Calculated properties

formula & space group & case & functional & remark & result \\
\hline
double perovskite barium magnesium tungstate & - & - & DFT-r2SCAN & doubtful: two programs disagree under PBEsol & nearest-neighbor distance averaged over all atoms 2.142 Å; average of the 6 shortest interatomic distances from the W site 1.938 Å \\
ordered Rb$_{0.5}$K$_{0.5}$BrF & Cmcm & +3% biaxial strain parallel to (100) & DFT-r2SCAN & - & maximum distance from F to its first-shell neighbors 2.888 Å; perpendicular strain ε$_{⊥}$ along the (100) normal -1.866 % \\
SrLaPt$_{2}$P$_{2}$ & P$\bar{3}$m1 & - & vdW-DF3-opt2 & - & formation energy per atom -1.28 eV/atom \\
MnNi7 & Fm-3m & -2.25% biaxial strain in the (001) plane, other dimensions held & DFT-HSE06 & doubtful: the cells may be in different spin or electronic states, so their differences needn't come from the stated change & lowest optical-branch frequency at the BZ center (negative for an imaginary mode) 152.0 cm-1 \\
Hf$_{3}$Bi & Pm$\bar{3}$n & fixed Nb$_{3}$Bi cell & SCAN+rVV10 & - & DOS within ~0.2 eV of E$_{F}$ 1.010 states/eV per atom \\
Al4PAs2Sb & R3m & - & DFT-PBEsol & - & mean atomic volume 23.7 Å^3/atom \\
AgCdGaSe$_{3}$ & Cm & - & DFT-r2SCAN & without LO-TO splitting & ω$_{max}$(Γ) 265 cm-1 \\
Mg$_{2}$B$_{2}$C & C2/m & - & DFT-HSE06 & doubtful & mean atomic volume 13.2 Å^3/atom \\